First-principles data

Task: estimate the r2SCAN+D3(BJ) result for Sn3S2Se4 (space group P3m1, trigonal).
Answer: density 5.399 g/cm³, mean distance to the nearest neighbour 2.656 Å, lattice constant a 3.771 Å and lattice constant c 18.39 Å

Task: estimate the HSE06 result for ordered Mg0.25Cd0.75O (space group Cmmm, orthorhombic) (Immm site ordering).
Answer: density 7.251 g/cm³, mean distance to the nearest neighbour 2.248 Å, lattice constant a 6.517 Å, lattice constant b 9.215 Å and lattice constant c 3.246 Å